First-principles data

1. InGaZnO4 in a low-density amorphous state at 4.75 g/cm³, O vacancy holding one H (charge 0; as H on metal; the missing O was bonded to 2 In and 1 Ga; nearest metals Ga at 1.7 Å, In at 2.7 Å, Zn at 3.3 Å, Ga at 3.3 Å and In at 3.4 Å): DFT (r2SCAN) (remark: not checked against measurements; a learned potential made the glass) rms width of the whole ESR spectrum from In, Ga and H hyperfine coupling 718.1 mT, standard deviation of the complete electron paramagnetic resonance line shape from hyperfine coupling to all indium, gallium and hydrogen nuclei but the single largest contributor 11.6 mT, normalized participation ratio of the spin density (~170-atom cell) 0.018